r2SCAN molecular dynamics predicts that the recoil ejection of H from the surface of (2×1)-reconstructed Si(100) surface with one H per dimer atom, to which 1.7 HF per nm² are then added (individual trajectory of hydrogen recoiling perpendicularly outward from the very top of the slab, initial kinetic energy 3.699 eV, 1 H–Si bond to the surface, 0 K, 1.18 nm² cell) has a rise of the H (at 2.14 fs) of 0.53 Å, a rise of the H (at 4.97 fs) of 1.05 Å, a rise of the H (at 9.26 fs) of 1.56 Å and a rise of the H (at 15.42 fs) of 2.06 Å.
harmonic transition-state theory on optB88-vdW//rev-vdW-DF2 gives the reaction Si2H6* → 2 SiH3* on Co/Si-terminated CoSi(100) precovered with 13.7 Si per nm² (in-plane cell area 1.17 nm²) (remark: the same calculation in rev-vdW-DF2 missed its lab check on clean surfaces' barriers) a log10 of the forward rate constant in s⁻¹ (200 °C) of 0.7, a log10 of the forward rate constant in s⁻¹ (300 °C) of 2.6, a log10 of the forward rate constant in s⁻¹ (400 °C) of 3.9, a log10 of the backward rate constant in s⁻¹ (300 °C, per site at unit coverages) of -8.4 and a log10 of the reaction probability per collision from the gas (300 °C) of -8.6.
harmonic transition-state theory on r2SCAN+rVV10//rev-vdW-DF2 gives scission of surface-bound CHCHCCHCHC into surface-bound CHCHCCHCH and a carbon adatom on Rh(100) (remark: the same calculation in rev-vdW-DF2 missed its lab check on barriers) a log10 of the forward rate constant in s⁻¹ (200 °C) of 6.3, a log10 of the forward rate constant in s⁻¹ (300 °C) of 7.5, a log10 of the forward rate constant in s⁻¹ (400 °C) of 8.3 and a log10 of the backward rate constant in s⁻¹ (300 °C, per site at unit coverages) of -0.2.
HSE06 gives an O vacancy with added NH near the interface of amorphous Al2O3 on amorphous InGaZnO4 (0.2 Å into the amorphous InGaZnO4 from interface 1) (remark: one site in one model; the passivant doesn't stay bonded at the defect) a net spin moment (charge state +6) of 0.00 μB.
HSE06 gives interstitial O in amorphous In-Ga-Zn oxide (In:Ga:Zn = 3:1:2) (at a site where it rests at charge 0 as a peroxide ion, with O bonded to Zn at 1.93 Å, In at 2.44 Å, and O bonded to In at 2.27 Å, In at 2.31 Å, In at 2.32 Å) (remark: a learned potential made the glass; not checked against measurements, and a related check on crystals missed; a single hole may be bound too weakly; one site in one model; includes a lasting rearrangement of the glass; a lower form of another sort isn't counted) a transition level below conduction band (0/-1) of 0.59 eV, a transition level below conduction band (-1/-2) of 1.56 eV, a transition level above valence band (0/-1) of 1.70 eV and a transition level above valence band (-1/-2) of 0.74 eV.
LAK on r2SCAN geometries predicts that an O atom (bonded to 4 In; 3.68 Å from the defect) at an O vacancy holding one H (charge +1; as H on metal; the missing O was bonded to 2 In and 1 Zn; nearest metals Zn at 1.8 Å, In at 2.1 Å, In at 2.6 Å, In at 3.7 Å and Zn at 3.8 Å) in amorphous ternary oxide containing indium and zinc in a mole ratio of 2 to 1 (remark: such values missed their lab check; a learned potential made the glass; includes a lasting rearrangement of the glass; the sign means little, as η is near 1) has a quadrupole coupling C_Q of ¹⁷O of 1.89 MHz.
HSE06 gives interstitial N next to interstitial N in wurtzite AlN (P63mc) (charge +1, spin 1/2, about C1 symmetry, nucleus: N with 1 N at 1.39 Å and 3 Al at 1.88 to 1.97 Å, 2.38 Å from the atom with the most spin) a net p spin on the atom (in its PAW sphere) of 0.031 electrons.
ωB97M-V//ωB97X-D3(BJ) gives the gas-phase ion-pair formation e⁻ + VEt4 → VEt3⁺ (rearranged) + C2H5⁻ + e⁻ (remark: not checked against measurements) a thermochemical threshold energy at 0 K of 8.50 eV.
harmonic transition-state theory on optB88-vdW//rev-vdW-DF2 predicts that NiCl₂(ad) → NiCl(ad) + Cl(ad) on Ni/Si-terminated NiSi(111) precovered with 2.6 × 10¹⁴ Si atoms/cm² (in-plane cell area 1.16 nm²) (remark: the same calculation in rev-vdW-DF2 missed its lab check on clean surfaces' barriers; it may split as it lands) has a log10 of the forward rate constant in s⁻¹ (200 °C) of 10.1, a log10 of the forward rate constant in s⁻¹ (300 °C) of 10.5 and a log10 of the forward rate constant in s⁻¹ (400 °C) of 10.8.
RPBE on rescaled r2SCAN geometries gives the Mn_Ru + N_i defect complex in Ru (P6₃/mmc) (supercell of 96 sites, pair distance 1.90 Å, 2 shared host neighbours, N with 5 neighbouring Ru) (remark: not checked against measurements; the functionals find different magnetic states) a binding energy (positive if they attract) of 0.522 eV.
PBEsol ΔSCF on r2SCAN+rVV10 geometries gives a C atom (bonded to 3 H and Al; one of 2 alike) of intact adsorbed AlMe2Cl on (0001) face of beta-Si₃N₄ bearing 6.0 OH and 6.0 NH species per square nanometre (adsorption density 0.67 nm⁻²) (remark: not checked against measurements; the surface is metastable, as it has a lower form; a bond of the surface opens) a core-level C 1s binding-energy shift (relative to C bonded to 3 H and Al in gaseous AlMe2Cl) of -1.96 eV.
harmonic transition-state theory on optB88-vdW//rev-vdW-DF2 predicts that the reaction SiH3N(CH3)2* → N(CH3)2* + SiH3* on Si-terminated TaSi2(10-12) precovered with 3.9 N(CH3)2 per nm² (1.53 nm² cell) (remark: the same calculation in rev-vdW-DF2 missed its lab check on clean surfaces' barriers; an adsorbed state may be short-lived; it may split as it lands; the barrier may be far too high, as the path may not begin at the reactant's lowest pose; the layer rearranges into a higher form than its reference, and a lower one may exist; a lower path, on which other bonds change too, may exist; may be too fast, as any rise to the separated fragments isn't counted) has a log10 of the forward rate constant in s⁻¹ (200 °C) of -3.5, a log10 of the forward rate constant in s⁻¹ (300 °C) of -1.2 and a log10 of the forward rate constant in s⁻¹ (400 °C) of 0.4.
HSE06 gives a substitutional Cu impurity at the Zn site next to a substitutional Sn impurity at the Zn site (CuZn–SnZn) in zincite (ZnO) (charge +2, spin 1/2, about C1 symmetry, nucleus: Zn with 4 O at 1.93 to 2.06 Å, 3.32 Å from the atom with the most spin) (remark: the isotropic part lacks core polarization) a principal ⁶⁷Zn hyperfine value (smallest in size) of -1.09 MHz, a principal ⁶⁷Zn hyperfine value (middle in size) of -1.80 MHz and a principal ⁶⁷Zn hyperfine value (largest in size) of -2.19 MHz.
PBE0-D3(BJ)//ωB97X-D3(BJ) predicts that the gas-phase dissociative ionization e⁻ + NbCl4(OSiMe3) → NbCl4 + OSiMe3⁺ (rearranged) + 2 e⁻ (remark: not checked against measurements) has a thermochemical threshold energy at 0 K of 10.01 eV.
rev-vdW-DF2 gives adsorbed CH₃C(CH₂)CH₃ on the Al-terminated ZrAl₃(110) slab in the D0₂₃ structure a zero-point energy change on adsorption of 0 eV, a net Bader charge on the adsorbate of -1.35 e, a work function change on adsorption (one adsorbate per 1.47 nm²) of 0.18 eV and a highest harmonic wavenumber of the adsorbate of 2969 cm-1.
r2SCAN gives ferroelectric orthorhombic ZrO₂ (space group Pca21) with 3.12% of the anion sites occupied by Se (stress: 0, cell: Zr₃₂O₆₂Se₂, polarization reversal path: lowest found without constraints, formula units switched: 32) (remark: not checked against measurements) a switching barrier of 23.4 meV per formula unit.